1. SrMgZnSi2 (space group P42/mmc): r²SCAN V/N 20.7 Å³/atom
2. EuAg2Cu9 (space group P63/mmc): PBE+U V/N 14.9 Å³/atom
3. Y8S3 (yttrium sulfide) (space group R-3m): r²SCAN V/N 27.6 Å³/atom
4. ZnBi2PbO6 (zinc bismuth lead oxide) (space group R3): GGA-PBEsol V/N 14.1 Å³/atom
5. BeHgZn8Se6Te4 (space group C2): HSE V/N 25.2 Å³/atom
6. Sc2IrCoGa4 intermetallic (space group Amm2), -1% (001) biaxial strain: GGA-PBEsol V/N 15.6 Å³/atom
7. CoNiCu intermetallic (space group P4/nmm): EAM (force field) V/N 11.3 Å³/atom
8. Na2SiMoN4 (space group I-4), +3% (001) biaxial strain: HSE V/N 13.9 Å³/atom